Calculated properties

According to r²SCAN, RbCd₂Bi₂ (I4/mmm, no. 139) has a magnetic moment of 0.00 μB per atom.

According to r2SCAN+rVV10, Lu₂Mn₂Se₅ (C2/m, no. 12) has a magnetic moment of 0.00 μB per atom.

At the r2SCAN+rVV10 level, chalcopyrite ZnSiSb₂ shows a magnetic moment of 0.00 μB per atom.

According to r²SCAN, Er₂SnSb₂ (P4/nmm, no. 129) (remark: 4f moments left out) has a magnetic moment of 0.00 μB per atom.

At the r²SCAN level, Ba₂Cd(BO₃)₂ (R3̄m, no. 166) shows a magnetic moment of 0.00 μB per atom.

According to r²SCAN, YCoGa₂ (Cmmm, no. 65) has a magnetic moment of 0.00 μB per atom.

According to r²SCAN, NaSbTeO6 (P312) has a magnetic moment of 0.00 μB per atom.

At the r²SCAN level, RbGaZrF₆ (Cmcm, no. 63) shows a magnetic moment of 0.00 μB per atom.

According to r²SCAN, Ba3SrO4 (Pm-3m) has a magnetic moment of 0.00 μB per atom.

At the HSE06 level, boron orthophosphate (Pc, no. 7) shows a magnetic moment of 0.00 μB per atom.

According to r2SCAN+D4, As₂Cl₂F₆ (P2₁/m, no. 11) has a magnetic moment of 0.00 μB per atom.

At the r²SCAN level, Hf₇Zr₂Se (P6̄m2, no. 187) shows a magnetic moment of 0.00 μB per atom.